Calculated properties

Within rev-vdW-DF2, the band of the Ge-H stretch of GeH bonded to two Ge and two Si (one mode per cell) at the reacting site after the step GeH3* → GeH* + H2(g) (at two bonded surface atoms (Ge-GeH3 and Ge-H)) on otherwise hydrogen-terminated Si(110) surface (simulation cell of 1.3 nm²) (remark: not checked against measurements; the product may have lower forms) is found to have an I_IR per cell (E ⊥ surface) of 5.2 km/mol.